Calculated properties

- La₄Ir₂Te [R3̄m]: r2SCAN+rVV10 ε_2^inter(0.5 eV) 65, ε_2^inter(0.75 eV) 31, ε_2^inter(1 eV) 25, ε_2^inter(1.25 eV) 24, ε_2^inter(1.5 eV) 24, ε_2^inter(2 eV) 7.8
- Y₆N₅ [C2/m]: r2SCAN real part of the relative permittivity at 633 nm 3.5, absorptive part ε_2 of the complex permittivity for 633 nm light 3.3
- Nb₆InGa [R3̄]: r2SCAN formation energy -0.14 eV/atom
- KMn₂VCl₈ [C2/m]: HSE06 calculated minimum vertical gap between the valence and conduction bands 2.72 eV